[r2SCAN0] NaCaP (P-62m): ion-clamped dielectric constant = 6.25, lowest Γ-point optical vibrational wavenumber = 134 1/cm, maximum zone-center phonon frequency with LO-TO splitting = 329 1/cm
[r2SCAN+U] γ-dimagnesium silicate: ion-clamped dielectric constant = 2.90, frequency of the lowest-lying optical mode = 209 1/cm, maximum zone-center phonon frequency with LO-TO splitting = 976 1/cm, wavenumber span over which the real part of the dielectric function ε1 is negative, within 770 to 1250 cm⁻¹ = 161.7 1/cm
[HSEsol] CuAu-ordered Ga2SbAs (P-4m2): ion-clamped dielectric constant = 12.79, lowest Γ-point optical vibrational wavenumber = 68 1/cm, maximum zone-center phonon frequency with LO-TO splitting = 267 1/cm
[HSE06, on the structure from r2SCAN+U] Rb2NaMnF6 (I4/mmm): ion-clamped dielectric constant = 2.15
[DFT (r2SCAN)] Ba4Hf3O10 (I4/mmm): ion-clamped dielectric constant = 4.21, lowest Γ-point optical vibrational wavenumber = 52 1/cm, maximum zone-center phonon frequency with LO-TO splitting = 709 1/cm, average frequency ω_avg of the polar lattice vibrations = 152 1/cm
[DFT-PBEsol] glaserite-type K₃ScV₂O₈: ion-clamped dielectric constant = 3.62, lowest Γ-point optical vibrational wavenumber = 41 1/cm, maximum zone-center phonon frequency with LO-TO splitting = 995 1/cm, wavenumber span over which the real part of the dielectric function ε1 is negative, within 770 to 1250 cm⁻¹ = 50.1 1/cm
[hybrid DFT (HSE06)] Bi2MoO6 (Aea2): ion-clamped dielectric constant = 5.20, lowest Γ-point optical vibrational wavenumber = 23 1/cm, maximum zone-center phonon frequency with LO-TO splitting = 983 1/cm
[DFT (r2SCAN)] LTON (I2₁2₁2₁, No. 24): ion-clamped dielectric constant = 7.71, lowest Γ-point optical vibrational wavenumber = -65 1/cm, maximum zone-center phonon frequency with LO-TO splitting = 888 1/cm
[DFT (r2SCAN)] β-cadmium indium selenide (I4̄, No. 82): ion-clamped dielectric constant = 6.71
[DFT (r2SCAN)] ordered Mg₀.₅Zn₀.₅S (Pna2₁, No. 33): ion-clamped dielectric constant = 4.49
[r2SCANh] ordered Mg₀.₂₅Hg₀.₂₅Cd₀.₅S (I4̄2m, No. 121): ion-clamped dielectric constant = 5.21, lowest Γ-point optical vibrational wavenumber = 43 1/cm, maximum zone-center phonon frequency with LO-TO splitting = 371 1/cm
[r2SCANh] hexagonal zinc metatitanate: ion-clamped dielectric constant = 4.94, lowest Γ-point optical vibrational wavenumber = 140 1/cm, maximum zone-center phonon frequency with LO-TO splitting = 786 1/cm
[r2SCANh] zinc-blende CdS (F-43m): ion-clamped dielectric constant = 5.21, lowest Γ-point optical vibrational wavenumber = 230 1/cm, maximum zone-center phonon frequency with LO-TO splitting = 298 1/cm; vs measured: electronic permittivity = 5.27 (zincblende)
[hybrid DFT (HSE06)] Cu2CdSiTe2S2 (Fmm2): ion-clamped dielectric constant = 7.34, lowest Γ-point optical vibrational wavenumber = 45 1/cm, maximum zone-center phonon frequency with LO-TO splitting = 486 1/cm
[HSE06, on the structure from r2SCAN+U] Ba₂La₄CuPtO₁₀ (Cmmm, No. 65): ion-clamped dielectric constant = 4.65
[B3LYP] Si2Se (Cmcm): ion-clamped dielectric constant = 4.58, lowest Γ-point optical vibrational wavenumber = 58 1/cm, maximum zone-center phonon frequency with LO-TO splitting = 523 1/cm